Computed values

r2SCAN+rVV10 gives C12H16Cl4N2Pd (No. 12) a conduction-band effective mass of 7.60 m₀.
r²SCAN predicts that Mo1 Rh1 Ta4 (No. 123) has an Im ε_inter at ħω = 0.5 eV of 67, an Im ε_inter at ħω = 0.75 eV of 59, an Im ε_inter at ħω = 1 eV of 46, an Im ε_inter at ħω = 1.25 eV of 44, an Im ε_inter at ħω = 1.5 eV of 37 and an Im ε_inter at ħω = 2 eV of 27.
r²SCAN gives Ag2 Ba4 Pd1 (No. 12) a 5p-projected electron count per Ba site in the occupied bands of 6.0, a mean energy of the filled barium 5p states measured from the Fermi level of -14.41 eV, a 4d-projected electron count per Pd site in the occupied bands of 9.7, a mean energy of the filled palladium 4d states measured from the Fermi level of -2.87 eV, a 4d-projected electron count per Ag site in the occupied bands of 9.9 and a mean energy of the filled silver 4d states measured from the Fermi level of -4.92 eV.
r²SCAN gives Ca1 Rh2 V1 (No. 123) an Im ε_inter at ħω = 3 eV of 20 and an Im ε_inter at ħω = 5 eV of 7.4.